PET-MAD-S 1.6 (machine-learned potential) run on monoclinic Nb3Ni4Si4W (Pm), -0.8% biaxial strain in the (001) plane finished: energy relative to the unstrained cell = 1.882 meV/atom, mean in-plane stress, positive in tension = -2.939 GPa
RPBE run on HfO2 (Pca21), -2.4% biaxial strain in the (001) plane finished: energy relative to the unstrained cell = 18.33 meV/atom, mean in-plane stress, positive in tension = -10.84 GPa
DFT-PBEsol run on cubic SrTiO3 (Pm-3m), +1.6% biaxial strain in the (110) plane finished: energy relative to the unstrained cell = 6.518 meV/atom, mean in-plane stress, positive in tension = 5.665 GPa
PET-OMAD-S (machine-learned potential) run on monoclinic Hf3N6Ta2Zr (C2), -1.2% uniaxial strain along [001] finished: energy relative to the unstrained cell = 1.867 meV/atom, uniaxial stress, positive in tension = -4.527 GPa
EAM (force field) run on tetragonal Fe6NiPt (P4/mmm), -2.25% biaxial strain in the (110) plane, other dimensions held (remark: doubtful: it relaxed to a cell whose proportions differ from the given one's by over 8%) finished: energy relative to the unstrained cell = 15.48 meV/atom, mean in-plane stress, positive in tension = -10.02 GPa
rigid-ion Morse (force field) run on cubic Co2O4Si (Fd-3m), +2% uniaxial strain along [001], other dimensions held finished: energy relative to the unstrained cell = 3.096 meV/atom, uniaxial stress, positive in tension = 4.922 GPa
rigid-ion Morse (force field) run on tetragonal Ba2O6TiZr (P4/mmm), +2% uniaxial strain along [110], other dimensions held finished: energy relative to the unstrained cell = 4.974 meV/atom, uniaxial stress, positive in tension = 5.629 GPa
DFT-PBE run on trigonal Ge3Si8Sn (P3m1), +2% uniaxial strain along [0001] finished: energy relative to the unstrained cell = 4.150 meV/atom, uniaxial stress, positive in tension = 2.963 GPa